Simulation summary

compound & symmetry & method & remark & mixing enthalpy with respect to P63mc CdS and P63mc MgS [meV atom⁻¹] \\
\hline
Mg2CdS3 & Cmc21 & B3LYP & doubtful: it includes the strain energy of another functional's geometry & -0.196 \\
MgCd$_{5}$S$_{6}$ & P31m & PBEsol+D3 & - & 0.883 \\